Computed values

* Be3CuGaO5 [R3m]: DFT-r2SCAN volume per atom 8.4 Å³/atom